DFT results

Calculations on the reaction Cu(hfac)(vtms)(g) + 7/2 N2O(g) → Cu(s) + vtms(g) + 5/4 CF4(g) + 7/4 CO2(g) + 2 CO(g) + 7/2 N2(g) + HF(g) (hfac: hexafluoroacetylacetonate, vtms: vinyltrimethylsilane, SiC5H12) with RPBE//rev-vdW-DF2 (remark: this method missed its lab check, putting depositions too far uphill) yield an electronic reaction energy ΔEr of -8.40 eV, a ΔG at 200 °C with each gas at 1 bar of -13.28 eV, a ΔG at 300 °C with each gas at 1 bar of -14.20 eV and a ΔG at 400 °C with each gas at 1 bar of -15.12 eV. With r2SCAN with a full core hole, we obtain for an O atom (of a hydroxyl; neighbours In at 2.29 Å (which has 6 O), In at 2.40 Å (6 O), In at 2.44 Å (6 O); H at 0.981 Å; 0.98 Å from the defect) at interstitial H (charge +1; as a hydroxyl; nearest metals In at 2.5 Å, In at 2.7 Å, In at 2.9 Å, In at 3.2 Å and In at 3.3 Å) in amorphous In-Ga mixed oxide with a molar In-to-Ga ratio of 3:1 (1 eV broadening, energy scale calibrated to ZnO's measured peak) (remark: not checked against measurements; a learned potential made the glass) a X-ray absorption cross-section σ at O K-edge peak 1 of 2 of 1.20 Mb and an O K-edge absorption cross section at the 2nd of 2 peaks of 1.12 Mb. Calculations on the reaction Cu(hfac)(cod)* + H* → Cu(cod)* + Hhfac* on Al-terminated θ-CuAl2(001) precovered with 13.7 H per nm² (1.83 nm² cell, Hhfac: hexafluoroacetylacetone (enol), cod: 1,5-cyclooctadiene, hfac: hexafluoroacetylacetonate) with RPBE//rev-vdW-DF2 (remark: the surface itself rearranges; the layer rearranges into a higher form than its reference, and a lower one may exist; an adsorbed state may be short-lived; it may split as it lands; may include a further rebuilding of the surface; only an estimate, as no saddle converged) yield an activation barrier with respect to the separately adsorbed reactants of 1.91 eV. Calculations on W_i in amorphous W50Si20N30 (relaxed from the largest voids, mean over sites) with PBEsol on r2SCAN geometries (remark: the same calculation in r2SCAN missed its lab check; a learned potential made the glass; an estimate, as the glass settled further at some sites; other atoms move most in some hops; single hops understate the barrier to diffusion) yield a solution energy at the transition state of the lowest-barrier hop (bulk W reference) of 2.17 eV. Calculations on an Al atom (bonded to 2 O at 1.77 to 1.78 Å and 1 C at 1.97 Å; 1.9 Å from the defect's centre; 1.1 Å into the amorphous Al2O3 from the interface at the C face (000-1) of 4H-SiC) at an O vacancy (charge 0; 1.8 Å into the amorphous Al2O3 from the interface at the C face (000-1) of 4H-SiC) in a stack of Al2O3 on (0001)-oriented SiC (4H polytype) with HSE06 ΔSCF (remark: atoms' shifts narrowly missed their lab check; one small model of the interface; the frozen core made Al's shifts 12% off in test molecules) yield an Al 2p BE shift vs. the same atom without the defect of -0.29 eV. Calculations on the SiOC(CH3)(CHC(CH3)(O)) surface species on Rh(100) with RPBE//rev-vdW-DF2 (remark: the same calculation in rev-vdW-DF2 missed its lab check) yield a ΔEf [CH4(g)/H2O(g)/SiH4(g)/H2(g) reference] of 4.35 eV. Calculations on Al-doped wurtzite CdSe (P6₃mc) with Al on 1.39% of the Cd sites (2.4×10²⁰ cm⁻³) (periodic array of neutral dopants, at the undoped r2SCAN+rVV10 lattice, no spin-orbit coupling) with LAK on r2SCAN geometries (remark: the same calculation in HSE06 missed its lab check) yield a computed band-gap change ΔEg for jellium electron doping of the pure host to the same carrier concentration of -0.001 eV, an optical bandgap increase of the undoped host with as many excess electrons in a homogeneous neutralizing background of 0.828 eV, an optical effective mass of the undoped host with the same number of electrons added in a jellium background of 0.269 m_0 and an unscreened plasma energy ħω_p of the undoped host at the same electron density in jellium of 1.12 eV. With DFT-HSE06, we obtain for the C–P complex (C_O–P_Si) in quartz (SiO2) in P3_221 (net spin 1 μB at charge +2 and 2 μB at charge +1, in a metastable form at charge +1) (remark: one charge is never the lowest (negative U); it has rearranged away from the named sites; a lower electronic state was found; the pair isn't bound at some charges; such energies were too low in their lab check) a vertical transition energy for radiative electron capture, initial charge state +2 of 1.46 eV, a vertical optical ionization energy, electron to the conduction band, initial charge state +1 of 6.39 eV, a vertical optical emission energy, defect to valence band, charge +1 before capture of 1.44 eV and a vertical photoionisation energy for hole release from charge state +2 of 6.37 eV. With B3LYP-D4/C-PCM with no outer waters, we obtain for aqueous [Ce(C6H5O7)(OH)(H2O)4] (square antiprismatic, singlet, ligand bound by 1 alcohol O and 2 carboxyl O, protonated at carboxyl O; ligand, in any protonation state: citrate) a length of the Ce–O bond to the ligand's alcohol group of 2.184 angstrom, a d_min(Ce–O_carboxyl) of 2.349 angstrom, a longest Ce–O(carboxyl) bond length of 2.397 angstrom, a Ce–O(hydroxide) bond distance of 2.126 angstrom, a min. Ce–water bond length of 2.570 angstrom and a maximum Ce–O distance to coordinated water of 2.601 angstrom. Calculations on the gas-phase formation of Hf(CH3)4 and Al(CH3O)(CH3)2 from Hf(CH3O)(CH3)3 and Al(CH3)3 via ligand exchange with ωB97X-D3(BJ) yield an entropy of reaction at 298 K and 1 bar of -8.4 J/(mol K) and a ΔZPE of reaction of -1.0 kJ mol⁻¹. Calculations on a Ga atom (bonded to 5 O; 3.89 Å from the defect) at an O vacancy holding one H (charge +1; as H on metal; the missing O was bonded to 2 Ga and 1 Zn; nearest metals Zn at 1.6 Å, Ga at 1.7 Å, Ga at 3.1 Å, Ga at 3.1 Å and Ga at 3.3 Å) in amorphous In-Ga-Zn oxide (In:Ga:Zn = 1:4:1) with HSE06 on r2SCAN geometries (remark: such values missed their lab check; a learned potential made the glass) yield a NQCC C_Q for Ga-71 of -14.0 MHz. With DFT-r2SCAN, we obtain for boron trapped by the silicon vacancy in TaSi2 in P6_222 (B next to 7 Si and 5 Ta) a smallest ħω of the three localized B modes in a rigid host lattice of 30 meV, a second-lowest of the three local vibrational mode energies of B (host atoms fixed) of 31 meV and a highest vibrational mode energy ħω of B (host atoms fixed) of 45 meV.